Calculated properties

HSE06 ΔSCF on r2SCAN geometries gives the complex formed by a fluorine dopant on an oxygen site and a zirconium dopant on a hafnium site in m-HfO₂ (charge -1, on the O site with 3 Hf at 2.04 to 2.14 Å, atom: Zr with 6 O at 2.10 to 2.30 Å and 1 F at 2.26 Å, part of the defect) (remark: such values missed their lab check, which had only other elements) a Zr 3d core-level binding energy shift relative to substitutional Zr on the Hf site in charge state 0 of -2.93 eV.
PBEsol ΔSCF on HSE06 geometries gives a Zr atom (bonded to 5 O at 1.93 to 2.17 Å; 2.0 Å from the defect's centre; 1.4 Å into the amorphous ZrO2 from the interface) at an O vacancy (charge +2; 0.3 Å into the amorphous ZrO2 from the interface) in a stack of a-ZrO₂-coated a-SiO₂ (remark: atoms' shifts narrowly missed their lab check; one small model of the interface; includes a wider rearrangement of the stack; atoms move off their sites) a change in the same atom's Zr 3d binding energy on introducing the defect of 0.93 eV, a Zr 3d binding-energy shift excluding final-state screening, vs. the same atom with no defect of 1.04 eV and a final-state contribution to the Zr 3d core-level shift relative to the same atom without the defect of -0.11 eV.
PBEsol ΔSCF on HSE06 geometries gives a Zr atom (bonded to 1 H at 2.00 Å and 6 O at 2.05 to 2.21 Å; bonded to the added H; 1.6 Å into the orthorhombic Hf0.5Zr0.5O2 from the interface) at an O vacancy with added H (charge +1; 0.8 Å into the orthorhombic Hf0.5Zr0.5O2 from the interface) in a stack of layer of (100)-oriented o-Hf₀.₅Zr₀.₅O₂ with an amorphous SiO₂ underlayer (remark: atoms' shifts narrowly missed their lab check; one small model of the interface; the alloy is an ordered stand-in) a Zr 3d core-level binding-energy shift relative to the mean line inside the defect-free orthorhombic Hf₀.₅Zr₀.₅O₂ of 0.18 eV, a ground-state part of the Zr 3d core-level binding-energy shift vs. the average line in pristine orthorhombic Hf₀.₅Zr₀.₅O₂ of 0.20 eV and a final-state contribution to the Zr 3d core-level shift relative to the average line inside defect-free orthorhombic Hf₀.₅Zr₀.₅O₂ of -0.02 eV.
PBEsol ΔSCF on r2SCAN geometries predicts that F on O's site next to Zr on La's site in hexagonal La2O3 (P-3m1) (charge 0, on the O site with 6 La at 2.73 Å, atom: Zr with 5 O at 2.06 to 2.25 Å, part of the defect) (remark: such values missed their lab check, which had only other elements) has a Zr 3d core-level binding energy shift relative to substitutional Zr on the La site in charge state +1 of -1.45 eV.
HSE06 ΔSCF on r2SCAN geometries gives the complex formed by a zirconium dopant on an yttrium site and a zirconium dopant on an yttrium site in cubic Y₂O₃ (Ia3̄) (charge 0, on the Y site with 6 O at 2.25 to 2.33 Å, atom: Zr with 6 O at 2.10 to 2.72 Å, part of the defect) (remark: such values missed their lab check, which had only other elements) a Zr 3d core-level binding energy shift relative to substitutional Zr on the Y site in charge state +1 of -1.74 eV.
HSE06 ΔSCF predicts that a Zr atom (bonded to 6 O at 2.01 to 2.34 Å; 2.2 Å from the defect's centre; 3.1 Å into the amorphous Hf0.5Zr0.5O2 from the SiO2/Hf0.5Zr0.5O2 interface nearest the channel's lower face) at an O vacancy (charge 0; 0.9 Å into the amorphous Hf0.5Zr0.5O2 from the SiO2/Hf0.5Zr0.5O2 interface nearest the channel's lower face) in a stack of Hf₀.₅Zr₀.₅O₂-on-SiO₂ dielectric stack on the (001) surface of silicon (remark: atoms' shifts narrowly missed their lab check; one small model of the interface; a final state kept from drawing electrons into an empty level) has a ΔBE(Zr 3d) vs. the interior mean of defect-free amorphous Hf₀.₅Zr₀.₅O₂ of -0.08 eV.
PBEsol ΔSCF on r2SCAN geometries predicts that the complex formed by a carbon dopant on an oxygen site and a zirconium dopant on a gallium site in β-Ga₂O₃ (charge -1, on the Ga site with 6 O at 1.94 to 2.08 Å and the O site with 4 Ga at 1.87 to 2.08 Å, atom: Zr with 5 O at 2.02 to 2.30 Å and 1 C at 2.10 Å, part of the defect) (remark: such values missed their lab check, which had only other elements) has a Zr 3d core-level binding energy shift relative to substitutional Zr on the Ga site in charge state +1 of -1.97 eV.
HSE06 ΔSCF on r2SCAN geometries predicts that the complex formed by a nitrogen dopant on an oxygen site and a tantalum dopant on a hafnium site in HfZrO₄ (Pc) (polar orthorhombic phase, Hf and Zr in alternate (001) planes, charge 0, on the O site with 2 Hf at 2.13 to 2.25 Å and 2 Zr at 2.13 to 2.26 Å, atom: Zr with 6 O at 2.05 to 2.28 Å and 1 N at 2.12 Å, 2.1 Å from the defect) (remark: such values missed their lab check, which had only other elements) has a Zr 3d BE shift vs. pristine crystal of -0.42 eV.
LAK ΔSCF on r2SCAN geometries predicts that a Zr atom (bonded to 6 O at 2.02 to 2.27 Å and 1 Cl at 2.57 Å; bonded to the added Cl; 3.5 Å into the monoclinic ZrO2(010) from the electrode's outer plane) at interstitial Cl (2.3 Å into the monoclinic ZrO2(010) from the electrode's outer plane) in a stack of monoclinic ZrO₂(010) sandwiched between TiN(001) electrodes with an excess of 5.5 O atoms/nm² (remark: atoms' shifts narrowly missed their lab check; one small model of the interface; without the defect, a final state screened by an electron from the metal, up to 1 eV under the poorly screened one; a final state screened by an electron from the metal, up to 1 eV under the poorly screened one) has a change in the same atom's Zr 3d binding energy on introducing the defect of 0.05 eV.
LAK ΔSCF on r2SCAN geometries gives a Zr atom (bonded to 6 O at 2.03 to 2.24 Å; 3.5 Å from the defect's centre; 3.2 Å into the orthorhombic Hf0.5Zr0.5O2 from the electrode's outer plane that the polarization points towards) at N on O's site (in the electrode's outer plane that the polarization points towards) in a stack of orthorhombic Hf₀.₅Zr₀.₅O₂ sandwiched between W(001) electrodes with 6.0 additional O atoms/nm² (remark: atoms' shifts narrowly missed their lab check; one small model of the interface; the stack has a lower, rebuilt form; includes a wider rearrangement of the stack; atoms move off their sites; without the defect, a final state screened by an electron from the metal, up to 1 eV under the poorly screened one; a final state screened by an electron from the metal, up to 1 eV under the poorly screened one) a change in the same atom's Zr 3d binding energy on introducing the defect of -0.02 eV.
r2SCAN ΔSCF predicts that the complex formed by a fluorine dopant on an oxygen site and a gallium dopant on a zirconium site in monoclinic ZrO₂ (P2₁/c) (charge -2, on the O site with 3 Zr at 2.05 to 2.16 Å, atom: Zr with 6 O at 2.05 to 2.25 Å and 1 F at 2.21 Å, 2.2 Å from the defect) (remark: such values missed their lab check, which had only other elements; less sure, as charge may have moved towards the hole) has a Zr 3d BE shift vs. pristine crystal of -0.71 eV and a final-state contribution to the Zr 3d core-level shift relative to the perfect crystal of -0.49 eV.